HISS run on SnV [I4/mmm, No. 139] finished: mean atomic volume = 18.5 A^3/atom